Simulation summary

Formula & Case & Theory & Remark & Total energy relative to the ferroelectric orthorhombic (Pca2_1) film [meV per formula unit] \\
\hline
Ce-doped tetragonal ZrO$_2$ (P42/nmc) with 12.5% of the cation sites substituted & polar-phase (001) in-plane lattice, ε$_∥$ = -2%, this phase in its lowest-energy epitaxial orientation, single quasirandom Zr$_{28}$Ce$_4$O$_{64}$ supercell & r2SCAN & the same calculation in r2SCAN+rVV10 missed its lab check & -1.6 \\
tetragonal (P42/nmc) HfO2 with uncompensated vacancies on 3.12% of the O sites & clamped to the polar phase's (111) plane at +2% biaxial strain, in its own lowest orientation, Hf32O62 cell & PBEsol & the same calculation in r2SCAN+rVV10 missed its lab check; the tetragonal cell is distorted, and is tetragonal only on average & 46.3 \\
HfO$_2$ with the monoclinic P21/c structure, Sr acceptors on 6.25% of the cation sublattice, O-site vacancies (3.12%) providing charge compensation & polar-phase (001) in-plane lattice, ε$_∥$ = +2%, this phase in its lowest-energy epitaxial orientation, single quasirandom Hf$_{30}$Sr$_2$O$_{62}$ supercell & LDA & not checked against measurements & -38.4 \\
polar orthorhombic (Pca21) ZrO2 with N on 3.12% of the anion sites and compensating vacancies on 1.56% of the O sites & clamped to the polar phase's (111) plane at -2% biaxial strain, in its own lowest orientation, Zr32O61N2 cell & LDA & not checked against measurements & 0.0 \\
P42/nmc tetragonal Hf$_{0.5}$Zr$_{0.5}$O$_2$, Er on 6.25% of cation sites, compensating O vacancies on 1.56% of O sites & polar-phase (001) in-plane lattice, ε$_∥$ = 0%, this phase in its lowest-energy epitaxial orientation, single quasirandom Hf$_{15}$Zr$_{15}$Er$_2$O$_{63}$ supercell & r2SCAN & the same calculation in r2SCAN+rVV10 missed its lab check; the tetragonal cell is distorted, and is tetragonal only on average & 30.2 \\
Sn-substituted Hf$_{0.5}$Zr$_{0.5}$O$_2$ (monoclinic, P21/c) with a Sn cation fraction of 6.25% & polar-phase (001) in-plane lattice, ε$_∥$ = 0%, this phase in its lowest-energy epitaxial orientation, single quasirandom Hf$_{15}$Zr$_{15}$Sn$_2$O$_{64}$ supercell & HSE06 on r²SCAN+rVV10 geometries & not checked against measurements & -49.3 \\
antipolar orthorhombic Pbca ZrO$_2$ with a lanthanum cation fraction of 6.25% and a compensating oxygen-vacancy concentration of 1.56% of O sites & polar-phase (111) in-plane lattice, ε$_∥$ = -1%, this phase in its lowest-energy epitaxial orientation, single quasirandom Zr$_{30}$La$_2$O$_{63}$ supercell & LDA & not checked against measurements & -5.3 \\
Sr-substituted polar orthorhombic Hf$_{0.5}$Zr$_{0.5}$O$_2$ with Sr on 6.25% of cation sites and 3.12% of the O sites vacant to compensate it & polar-phase (111) in-plane lattice, ε$_∥$ = -2%, this phase in its lowest-energy epitaxial orientation, single quasirandom Hf$_{15}$Zr$_{15}$Sr$_2$O$_{62}$ supercell & r2SCAN & not checked against measurements & 0.0 \\
antipolar o-phase of ZrO$_2$ with space group P 2_1/b 2_1/c 2_1/a (Pbca) & in-plane lattice fixed to the polar phase's (101) plane at +1% biaxial strain, most stable orientation of this phase & r²SCAN+rVV10 & not checked against measurements & -9.9 \\
P42/nmc tetragonal HfO$_2$, Sc on 12.5% of cation sites, compensating O vacancies on 3.12% of O sites & polar-phase (001) in-plane lattice, ε$_∥$ = 0%, this phase in its lowest-energy epitaxial orientation, single quasirandom Hf$_{28}$Sc$_4$O$_{62}$ supercell & HSE06 on r²SCAN+rVV10 geometries & the same calculation in r2SCAN+rVV10 missed its lab check; the tetragonal cell is distorted, and is tetragonal only on average & 12.3 \\
monoclinic (P21/c) HfO2 with La on 6.25% of the cation sites and Nb on 6.25% of the cation sites & clamped to the polar phase's (001) plane at +2% biaxial strain, in its own lowest orientation, one quasi-random Hf28La2Nb2O64 cell & r2SCAN & not checked against measurements & -70.8 \\
Mg-substituted polar orthorhombic Hf$_{0.5}$Zr$_{0.5}$O$_2$ with Mg on 6.25% of cation sites and 3.12% of the O sites vacant to compensate it & polar-phase (001) in-plane lattice, ε$_∥$ = -2%, this phase in its lowest-energy epitaxial orientation, single quasirandom Hf$_{15}$Zr$_{15}$Mg$_2$O$_{62}$ supercell & r²SCAN+rVV10 & not checked against measurements & -25.5 \\